First-principles data

Calculations on the reaction O-H* + Mo(NtBu)2(NMe2)2 → O-Mo(NtBu)2(NMe2)* + HNMe2 (with further changes of bonds; Mo(NtBu)2(NMe2)2 = bis(tert-butylimido)bis(dimethylamido)molybdenum) on TiN(111) with a full monolayer of O at the next-layer N lattice sites and 1/3 ML H bonded to O (A = 1.62 nm², P = 10 Pa) with transition-state theory on rev-vdW-DF2//r2SCAN+rVV10 (remark: this method missed its lab check on sticking probabilities; a structure isn't fully relaxed; an upper limit; no saddle was found; other bonds change too) yield a lg(r$_{net}$ / s⁻¹) per site, competing pathways excluded, T = 150 °C of 4.2, a lg(r$_{net}$ / s⁻¹) per site, competing pathways excluded, T = 250 °C of 4.1, a lg(r$_{net}$ / s⁻¹) per site, competing pathways excluded, T = 350 °C of 4.1 and a lg(r$_{net}$ / s⁻¹) per site, competing pathways excluded, T = 450 °C of 4.0. Calculations on the reaction MoCl5 → MoCl4* + Cl* at a full inhibitor layer of trimethoxy(propyl)silane (bound by Si(nPr)(OMe)3 + H* → SiC5H13O2* + CH4O; 2.5 per nm²) on amorphous HfO2 with 6.7 OH per nm² (1.19 nm² cell, gas at 10 Pa) with transition-state theory on HSE06-D3(BJ)//r2SCAN+rVV10 (remark: not checked against measurements; from a constrained structure, not a true saddle; one patch of a glass that a learned potential made; with estimated vibrations) yield a log10 of the reactive sticking coefficient at 400 °C of -9.9. With r2SCAN+rVV10, we obtain for the reaction Ru(cymene)(chd·H)* + H2 → RuH(cymene)* + chd·H2 on β-Si3N4(0001) with 6.0 OH and 6.0 NH per nm², carrying the product of O-H* + Ru(cymene)(chd) → O-Ru(cymene)(chd·H)* (1.50 nm² supercell) (remark: not checked against measurements; the slab has a lower form) an adsorbed-product state energy with respect to the isolated reactants of -0.31 eV, a reaction energy to the fully separated products, referenced to the separated reactants of 0.19 eV, a net reaction energy with reactants and products at infinite separation and the surface annealed of 0.06 eV and a by-product desorption energy of 0.50 eV. Calculations on the reaction C4H10N* + H2 → BuNH2 + H* at a full inhibitor layer of butylamine (bound by BuNH2 → C4H10N* + ½ H2; 2.5 per nm²) on bare Ru(0001) (1.57 nm² cell) with optB88-vdW//r2SCAN+rVV10 (remark: r2SCAN+rVV10 missed its lab check on layers' densities and losses) yield an adsorbed-product state energy with respect to the isolated reactants of -1.08 eV, a reaction energy to the fully separated products, referenced to the separated reactants of 0.37 eV and a by-product desorption energy of 1.45 eV. With transition-state theory on optB88-vdW//r2SCAN+rVV10, we obtain for methoxo(methyl)bis(methylcyclopentadienyl)hafnium adsorbed on dehydrated surface of amorphous SiO$_2$ bearing strained, exposed Si centers and 1.4 free OH groups per square nanometer (1.45 nm² supercell) (remark: not checked against measurements; one patch of a glass that a learned potential made; the slab has a lower form) a molecular desorption activation energy from the local Arrhenius slope at 250 °C of 2.09 eV, a log10(k$_{des}$/s⁻¹) for molecular desorption at 150 °C of -3.1, a log10(k$_{des}$/s⁻¹) for molecular desorption at 250 °C of 1.7, a log10(k$_{des}$/s⁻¹) for molecular desorption at 350 °C of 4.9 and a log10(k$_{des}$/s⁻¹) for molecular desorption at 450 °C of 7.2. With optB88-vdW//r2SCAN+rVV10, we obtain for the reaction O-H* + InCp → O-In* + CpH (InCp = (cyclopentadienyl)indium) at a full inhibitor layer of (dimethylamino)trimethylsilane (bound by SiMe3(NMe2) + H* → SiC3H9* + C2H7N; 2.7 per nm²) on amorphous Al2O3 with 7.2 OH per nm² (1.11 nm² cell) (remark: not checked against measurements; one patch of a glass that a learned potential made; the slab has a lower form) a ΔE‡ relative to the separated reactants of 0.17 eV, an E$_a$ from the adsorbed state of 0.89 eV, an inhibitor-induced shift in transition-state energy (inhibited minus uninhibited surface, each at its best site) of 0.45 eV, an adsorbed-product state energy with respect to the isolated reactants of -0.90 eV and a reaction energy to the fully separated products, referenced to the separated reactants of -0.35 eV. Calculations on the reaction Mo(PhEt)* + H2 → MoH(PhEt·H)* on amorphous WO3 with 4.1 OH per nm² (a model of tungsten's native oxide), carrying the product of Mo(PhEt)2 → Mo(PhEt)* + PhEt (1.46 nm² supercell) with HSE06-D3(BJ)//r2SCAN+rVV10 (remark: not checked against measurements; one patch of a glass that a learned potential made; the precursor's own reaction is doubtful) yield an adsorbed-product state energy with respect to the isolated reactants of 0.20 eV. Calculations on the reaction Al(iBu)3 → Al(iBu)2* + iBu* (Al(iBu)3 = triisobutylaluminium) at a full inhibitor layer of butanethiol (bound by BuSH → C4H9S* + ½ H2; 6.1 per nm²) on clean W(110) surface (1.48 nm² supercell) with r2SCAN+rVV10 (remark: not checked against measurements; from a constrained structure, not a true saddle) yield a ΔE‡ relative to the separated reactants of 10.76 eV, an E$_a$ from the adsorbed state of 11.30 eV and an inhibitor-induced shift in transition-state energy (inhibited minus uninhibited surface, each at its best site) of 13.79 eV. Calculations on the reaction [C6H5N]H* + Cu(hfac)2 → [C6H5N]Cu(hfac)* + Hhfac (Cu(hfac)2 = bis(hexafluoroacetylacetonato)copper) at a full inhibitor layer of aniline (bound by aniline → C6H6N* + ½ H2; 5.4 per nm²) on clean Cu(111) surface (1.48 nm² supercell) with r2SCAN+rVV10 (remark: not checked against measurements; a lower path may exist; crowded by its periodic images; from a constrained structure, not a true saddle) yield an E$_a$ from the adsorbed state of 5.91 eV. With transition-state theory on HSE06-D3(BJ)//r2SCAN+rVV10, we obtain for the reaction HfCl4 → HfCl3* + Cl* at a full inhibitor layer of butanethiol (bound by BuSH + OH* → C4H9S* + H2O; 5.8 per nm²), less one molecule per cell, on hydroxylated h-La$_2$O$_3$(0001) with 10.0 OH nm⁻² (A = 1.20 nm², P = 10 Pa) (remark: not checked against measurements; from a constrained structure, not a true saddle; other bonds change too; the inhibitors move aside, over an unknown barrier; the slab has a lower form; the surface has many forms, and lower ones may exist; the top may be a constrained point on the way into the layer; with estimated vibrations) a log10 of the rate constant from the adsorbed state in s⁻¹ at 250 °C of 8.2. With optB88-vdW//r2SCAN+rVV10, we obtain for the reaction HfCp(NMe2)3 → C11H22HfN3* + H* (by C-H scission; HfCp(NMe2)3 = (cyclopentadienyl)tris(dimethylamido)hafnium) on clean Ir(111) surface (1.02 nm² supercell) (remark: r2SCAN+rVV10 missed its lab check on barriers; crowded by its periodic images) a ΔE‡ relative to the separated reactants of -2.05 eV. With ωB97M-V//r2SCAN+rVV10, we obtain for the reaction Ge-H* + Si3H8 → Ge-SiH2(SiH3)* + SiH4 on Si$_{0.5}$Ge$_{0.5}$(100)-2×1 surface with one hydrogen atom bonded to each end of every dimer (1.22 nm² supercell) (remark: not checked against measurements; one random arrangement of the alloy) an adsorbed-product state energy with respect to the isolated reactants of -0.81 eV, a reaction energy to the fully separated products, referenced to the separated reactants of -0.63 eV and a by-product desorption energy of 0.18 eV.